Computed values

With DFT-r2SCAN, we obtain for an ordered alloy with N substituting for 1 of 8 As atoms in GaAs (F-43m) (F-43m Ga8As7N simulation cell, zero net charge) (remark: good to about 1 Å³) a volume change per N atom relative to the pure host of -26.0 Å^3.